Computed values

r²SCAN run on K2CuZnTe4 (I-4m2) finished: shear modulus G = 9 GPa, Young's modulus of elasticity = 24 GPa
HSE run on CoKO2 (P4/nmm) finished: largest site-resolved magnetic moment = 2.76 μ_B, magnetisation μ_0M = 0.00 T, energetic preference for ferromagnetism over the lowest-lying alternative ordering = -100 meV per magnetic atom
r2SCAN+U run on YCrO4 (I41/amd) finished: crystallographic density D_x = 4.31 g cm⁻³, signed distance to the hull of all other phases (positive above) = -14 meV/atom
r²SCAN run on IrNa2O4 (P2/c) finished: calculated band gap = 0.97 eV
r²SCAN run on Co2SnU2 (P4/mbm), non-spin-polarized finished: calculated band gap = 0.00 eV
r²SCAN run on Ni2MnIn (I4/mmm) finished: shear modulus G = 53 GPa, Young's modulus of elasticity = 142 GPa
r2SCANh run on LaAgO2 (Pnnm) finished: enthalpy of formation = -2.26 eV/atom
r2SCAN+U run on F4MnNa (P21/c) finished: crystallographic density D_x = 3.32 g cm⁻³, signed distance to the hull of all other phases (positive above) = -27 meV/atom